{"compound": "AgLuTeSe", "space_group": "#10", "method": "PET-MAD-S 1.6 (machine-learned potential)", "shear modulus (Hill average) [GPa]": 19.22, "Young's modulus (Hill average) [GPa]": 51.19, "Poisson's ratio (Hill average)": 0.332, "longitudinal speed of sound in a polycrystal [km/s]": 3.123, "transverse speed of sound in a polycrystal [km/s]": 1.566, "elastic Debye temperature [K]": 176.7}
{"compound": "Zn2PbNa2S4", "space_group": "#12", "method": "SevenNet-l3i5 (machine-learned potential)", "shear modulus (Hill average) [GPa]": 9.90, "Young's modulus (Hill average) [GPa]": 26.01, "Poisson's ratio (Hill average)": 0.314, "longitudinal speed of sound in a polycrystal [km/s]": 3.068, "transverse speed of sound in a polycrystal [km/s]": 1.598, "elastic Debye temperature [K]": 183.6}
{"compound": "GaAuSc", "space_group": "#189", "method": "PET-OMAD-S (machine-learned potential)", "shear modulus (Hill average) [GPa]": 48.20, "Young's modulus (Hill average) [GPa]": 125.8, "energy relative to the P-6m2 structure [meV/atom]": 2.65, "Poisson's ratio (Hill average)": 0.305, "longitudinal speed of sound in a polycrystal [km/s]": 4.209, "transverse speed of sound in a polycrystal [km/s]": 2.228}
{"compound": "PbO", "space_group": "#225", "method": "r²SCAN", "shear modulus (Hill average) [GPa]": 40.58, "Young's modulus (Hill average) [GPa]": 107.2, "elastic constant C11 [GPa]": 177.1, "elastic constant C12 [GPa]": 61.16, "elastic constant C44 [GPa]": 31.86, "Poisson's ratio (Hill average)": 0.321}